PBE predicts that Ba3ReH7 in P63/mmc has a calculated VBM–CBM gap of 0.38 eV.

r2SCAN predicts that trigonal gadolinium lutetium oxide (GdLuO₃) in P3m1, no. 156 has a hole effective mass (harmonic mean over directions) of 0.904 m_0 and a maximum site-projected spin moment of 6.749 Bohr magnetons.